Task: estimate the harmonic transition-state theory on optB88-vdW//rev-vdW-DF2 result for MoO2Cl2* → MoOCl2* + O* on Mo(110) already carrying 8.0 × 10¹⁴ Cl adatoms/cm² (surface cell area 1.12 nm²) (remark: the same calculation in rev-vdW-DF2 missed its lab check on clean surfaces' barriers; the layer rearranges into a higher form than its reference, and a lower one may exist; the saddle has no imaginary mode on a rigid slab; may be too fast, as any rise to the separated fragments isn't counted).
Answer: log10 of the forward rate coefficient in s⁻¹ at 200 °C 5.1, log10 of the forward rate coefficient in s⁻¹ at 300 °C 6.4 and log10 of the forward rate coefficient in s⁻¹ at 400 °C 7.3

Task: estimate the harmonic transition-state theory on r2SCAN+rVV10//rev-vdW-DF2 result for the reaction Rh(CH2CHCH2)2* → Rh(CH2CHCH2)* + CH2CHCH2* on Rh(111) (remark: the same calculation in rev-vdW-DF2 missed its lab check on barriers; the slab's lower magnetic state isn't used).
Answer: log10 of the forward rate coefficient in s⁻¹ at 200 °C 9.5, log10 of the forward rate coefficient in s⁻¹ at 300 °C 10.1, log10 of the forward rate coefficient in s⁻¹ at 400 °C 10.6 and log10 of the backward rate constant in site⁻¹ s⁻¹ at 300 °C and unit coverages 8.1

Q: What does harmonic transition-state theory on RPBE//rev-vdW-DF2 give for the reaction CCC(C)CCHC(C)O* → CCC(C)CCHCO* + C* on Ru(10-11)?
A: The log10 of the forward rate coefficient in s⁻¹ at 200 °C is 3.7, the log10 of the forward rate coefficient in s⁻¹ at 300 °C is 5.4, the log10 of the forward rate coefficient in s⁻¹ at 400 °C is 6.6 and the log10 of the backward rate constant in site⁻¹ s⁻¹ at 300 °C and unit coverages is 4.0.

Task: estimate the harmonic transition-state theory on rev-vdW-DF2 result for the reaction Ir(Cp)* + H* → Ir* + CpH* on Ir(211) (remark: this method missed its lab check on barriers; the saddle is mainly another motion than the bond's breaking).
Answer: log10 of the site-normalized forward rate constant in s⁻¹ at unit coverages, 200 °C -4.6, log10 of the site-normalized forward rate constant in s⁻¹ at unit coverages, 300 °C -1.7, log10 of the site-normalized forward rate constant in s⁻¹ at unit coverages, 400 °C 0.4 and log10 of the backward rate constant in site⁻¹ s⁻¹ at 300 °C and unit coverages 2.1